compound	case	functional	remark	Re share of the CB edge [%]	conduction-band-edge spin splitting ΔEc (minority − majority) [eV]
InGaZnO4 (R3m) with Re on 11.1% of the Ga sites (1.4×10²¹ cm⁻³)	crystal with Ga and Zn in separate layers, periodic array of neutral dopants, at the undoped r2SCAN lattice, site symmetry m, no spin-orbit coupling	HSE06 on r2SCAN geometries	not checked against measurements; another form is close in energy, and other methods may prefer it	6.7	-0.152
Re-doped 2H-WSe2 (P63/mmc) with 3.12% of W sites substituted (5.0×10²⁰ cm⁻³)	bulk van der Waals crystal, ordered neutral dopants, lattice fixed at undoped-host r2SCAN+rVV10 values, mm2 (C2v) site, without spin-orbit coupling	LAK on r2SCAN+rVV10 geometries	not checked against measurements; another form is close in energy, and other methods may prefer it	6.1	-0.080